{"compound": "BiGaS3", "space_group": "Ama2, no. 40", "system": "electrons", "method": "HSE06 with spin–orbit coupling", "maximum power factor per unit relaxation time (PF/τ) for Seebeck magnitudes ≥ 100 μV/K at 300 K [×10¹⁰ W/(m K² s)]": 2.7}